DFT results

Q: What does r2SCAN+rVV10 on rev-vdW-DF2 geometries give for an ordered monolayer of the phosphonic acid C10H6F17O3P (R-PO(OH)2 → RPO3H* + ½ H2, R = 1H,1H,2H,2H-perfluorodecyl) on (0001) face of bare rhenium (2.54 molecules per nm², 1 per cell) (remark: this kind of calculation missed its lab check; such changes were mostly too negative)?
A: The change in work function on coating is -0.53 eV.

Q: What does r²SCAN give for a Ga atom (bonded to 4 O; 1.63 Å from the defect) at an O vacancy (charge +2; the missing O was bonded to 3 Ga; nearest metals Ga at 1.6 Å, Ga at 2.5 Å, Ga at 2.7 Å, Ga at 3.2 Å and Ga at 3.3 Å) in amorphous Ga2O3 (remark: such values missed their lab check; a learned potential made the glass)?
A: The quadrupole coupling C_Q of ⁷¹Ga is 21.7 MHz and the field-gradient asymmetry η is 0.58.

Task: estimate the r2SCAN on HSE06 geometries result for a carbon-for-nitrogen substitution next to a carbon-for-nitrogen substitution in wurtzite AlN [P63mc] (charge +3, spin 1/2, about Cs symmetry, nucleus: N with 4 Al at 1.85 to 1.90 Å, 3.33 Å from the atom with the most spin).
Answer: quadrupole coupling eQVzz/h of ¹⁴N -0.20 MHz and net spin on the atom (in its Voronoi cell) 0.026 electrons

Task: estimate the rev-vdW-DF2 result for MoBr4 on Si-terminated Mo3Si(110) with 17.7 preadsorbed Si atoms per nm² (1.35 nm² cell) (remark: this method missed its lab check on clean surfaces; the surface itself rearranges; it may split as it lands; the search may have missed a lower arrangement of the layer).
Answer: change in adsorption energy from the clean surface (positive if weaker) 0.78 eV